Task: estimate the DFT-HSE06 result for the half-Heusler RhHfAs (1 1 0) surface (12.7 Å film).
Answer: calculated min. direct gap 0.351 eV

Task: estimate the DFT-HSE06 result for the Y2CaTe3 (11-20) surface (P-3m1) (4.4 Å film).
Answer: calculated min. direct gap 0.293 eV

Task: estimate the HISS result for AlIrTaLi (F-43m).
Answer: calculated min. direct gap 2.327 eV and direction-averaged hole mass m_h (harmonic mean) 0.330 m_e

Task: estimate the HSE03 result for the TaGaO4 (1 0 0) surface (C2/m) (6.0 Å film).
Answer: calculated min. direct gap 2.989 eV

Q: What does DFT-HSE06 give for the Zn2Hg2MgSe5 (1 0 0) surface (I-4m2) (4.2 Å film)?
A: The calculated min. direct gap is 2.525 eV.

Q: What does r2SCAN-L give for B2PSb (R3m)?
A: The calculated min. direct gap is 1.476 eV.

Task: estimate the mTASK result for the TlK2Br3 (0 0 1) surface (Immm) (7.0 Å film) (remark: doubtful).
Answer: calculated min. direct gap 5.583 eV

Task: estimate the DFT-HSE06 result for the (110) surface of Si2CGe (Fmm2) (9.7 Å film).
Answer: calculated min. direct gap 0.896 eV

Task: estimate the DFT-HSE06 result for the (010) surface of CdHg2SeTe2 (Cmc21) (11.7 Å film).
Answer: calculated min. direct gap 1.316 eV

Q: What does DFT-HSE06 give for the ZnCdMg2Te4 (11-20) surface (R3m) (6.7 Å film)?
A: The calculated min. direct gap is 2.805 eV.

Q: What does DFT-HSE06 give for a free-standing 2D crystal of Ge2SeTe (Pmc21) (3 layers) (remark: doubtful: the cells may differ in a second way, such as a distortion that only some of them made, so their differences needn't come from the stated change)?
A: The calculated min. direct gap is 0.656 eV.

Task: estimate the HSEsol result for the (001) surface of CsYbI3 (Pnma) (16.6 Å film) (remark: 4f levels left out).
Answer: calculated min. direct gap 4.639 eV

Q: What does r2SCAN+SOC give for ScY2N3 (Immm)?
A: The calculated min. direct gap is 0.922 eV.

Experimentally, bulk ScBr3 (R-3) has an optical gap of 3.5 eV (p to d band edge, approximate, optical absorption).
Q: What does HSE06+D3 give for a free-standing 2D crystal of ScBr3 (R-3) (2 layers)?
A: The calculated min. direct gap is 4.520 eV.

Task: estimate the DFT-HSE06 result for the CdMg5S6 (0 1 0) surface (C2/m) (11.1 Å film).
Answer: calculated min. direct gap 2.465 eV

Q: What does DFT-PBEsol give for the CdPb2SSe2 (1 1 0) surface (I4mm) (11.9 Å film)?
A: The calculated min. direct gap is 1.086 eV.

Task: estimate the HISS result for the (100) surface of Al6P5Sb (C2) (5.9 Å film).
Answer: calculated min. direct gap 0.972 eV

Task: estimate the DFT-HSE06 result for the ZnSrBaP2 (1 0 0) surface (Cmc21) (4.2 Å film).
Answer: calculated min. direct gap 1.490 eV

Q: What does DFT-HSE06 give for the (110) surface of HgPb2Br4 (C2/m) (4.2 Å film)?
A: The calculated min. direct gap is 3.128 eV.

When bulk TiMgO3 (R-3) is measured, the band gap is 3.7 eV (298 K).
Task: estimate the sX-LDA result for the TiMgO3 (1 0 0) surface (P-1) (10.0 Å film).
Answer: calculated min. direct gap 5.150 eV

Task: estimate the r2SCAN+rVV10 result for IrPTe (Pmn21).
Answer: calculated min. direct gap 1.415 eV

Task: estimate the DFT-PBEsol result for the (11-20) surface of K2Pb2AsSb (P3m1) (4.4 Å film).
Answer: calculated min. direct gap 0.737 eV

Task: estimate the optB88-vdW result for Mo2W3S7Se3 (Cm).
Answer: calculated min. direct gap 1.366 eV

Task: estimate the r2SCAN+SOC result for the PdSe (1 0 1) surface (P42/mmc) (6.3 Å film).
Answer: calculated min. direct gap 0.552 eV

Q: What does HSE12+SOC give for the VNb3N4 (11-20) surface (P3m1) (4.7 Å film) (remark: doubtful)?
A: The calculated min. direct gap is 0.691 eV.

Q: What does r2SCAN+rVV10 give for the (11-20) surface of GaB3N3P (P3m1) (4.3 Å film)?
A: The calculated min. direct gap is 0.833 eV.

Q: What does HISS give for the Ti3MgO6 (11-20) surface (R-3) (5.2 Å film)?
A: The calculated min. direct gap is 2.199 eV.

Task: estimate the DFT-HSE06 result for the K5H4F (1 0 0) surface (Immm) (3.9 Å film).
Answer: calculated min. direct gap 3.589 eV

Q: What does DFT-HSE06 give for Pb3S2Se (P21/m)?
A: The calculated min. direct gap is 0.822 eV.

Q: What does DFT-r2SCAN give for the IrNaRb2Br6 (10-10) surface (P-3m1) (6.4 Å film)?
A: The calculated min. direct gap is 2.177 eV.

Task: estimate the GW (G0W0@PBEsol) result for a sheet of LiO2Cl (P42/ncm) (1 layer) (remark: doubtful).
Answer: calculated min. direct gap 7.342 eV

Task: estimate the DFT-HSE06 result for Zn4HgS2Te3 (Cm).
Answer: calculated min. direct gap 1.286 eV